compound	case	method	remark	electronic energy of the singlet state with respect to the triplet state [eV]
gaseous IrMeF2	name: difluoro(methyl)iridium	r²SCAN-D4//ωB97X-D3(BJ)	the singlet is spin-contaminated, so the true gap is probably about twice this	0.34
gaseous SeOCl⁻	triplet, anion of: chlorooxoselenium	r²SCAN-D4//ωB97X-D3(BJ)	a ground state's spin is unsure	0.15
gaseous EtCp⁺	triplet, cation of: ethylcyclopentadienyl radical	r²SCAN-D4//ωB97X-D3(BJ)	the singlet is spin-contaminated, so the true gap may differ much; a ground state's spin is unsure	0.07
gaseous W(CO)(NO)⁺	triplet, cation of: carbonyl(nitrosyl)tungsten	ωB97M-V//ωB97X-D3(BJ)	the singlet is spin-contaminated, so the true gap is probably about twice this; a ground state's spin is unsure; spin-contaminated	0.30
gaseous Mo(NtBu)(NH2)⁻	triplet, anion of: amido(tert-butylimido)molybdenum	r²SCAN-D4//ωB97X-D3(BJ)	the singlet is spin-contaminated, so the true gap is probably about twice this	0.09
gaseous NiH(acac)	name: (acetylacetonato)hydridonickel	B2GP-PLYP-D3(BJ)//ωB97X-D3(BJ)	the singlet is spin-contaminated, so the true gap may differ much	0.45
gaseous TiMeCl2⁻	triplet, anion of: dichloro(methyl)titanium	PBE0-D3(BJ)//ωB97X-D3(BJ)	the singlet is spin-contaminated, so the true gap is probably about twice this	0.27
gaseous TiClBr	name: bromochlorotitanium	r²SCAN-D4//ωB97X-D3(BJ)	the singlet is spin-contaminated, so the true gap is probably about twice this	0.47
gaseous Zr(MeCp)⁺	triplet, cation of: (methylcyclopentadienyl)zirconium	PBE0-D3(BJ)//ωB97X-D3(BJ)	the singlet is spin-contaminated, so the true gap is probably about twice this	0.16
gaseous ZrHCl2⁻	triplet, anion of: dichlorohydridozirconium	ωB97M-V//ωB97X-D3(BJ)	the singlet is spin-contaminated, so the true gap may differ much; a ground state's spin is unsure	0.08
gaseous IrHF2	name: difluorohydridoiridium	ωB97M-V//ωB97X-D3(BJ)	the singlet is spin-contaminated, so the true gap is probably about twice this	0.29
gaseous Ni(dmap)⁺	triplet, cation of: (1-dimethylamino-2-propoxo)nickel	B2GP-PLYP-D3(BJ)//ωB97X-D3(BJ)	the singlet is spin-contaminated, so the true gap may differ much	0.33